CuCdSe₂ (R3m) | PET-OMat-S (machine-learned potential) | volume: 24.9 A^3/atom